Calculated properties

crystal & symmetry & case & method & remark & result \\
\hline
AuBiO₂ & P6₃/mmc & - & LDA+U & - & hole effective mass (harmonic mean over directions) 1.429 mₑ \\
KIrS₂ & P3̄m1 & - & DFT-LDA & - & hole effective mass (harmonic mean over directions) 0.873 mₑ; Voigt–Reuss–Hill shear modulus 44.65 GPa; VRH Young's modulus 113.9 GPa; elastic stiffness coefficient c11 175.1 GPa; elastic stiffness coefficient c12 65.29 GPa \\
tetragonal CHN & I4mm & at 4 GPa & PBEsol+D3(BJ) & doubtful & hole effective mass (harmonic mean over directions) 2.102 mₑ \\
ordered YSc₁.₅Ga₀.₅N₃ & Pm & - & DFT (PBEsol) & doubtful: the gap is so narrow that the bands may be inverted & hole effective mass (harmonic mean over directions) 0.366 mₑ \\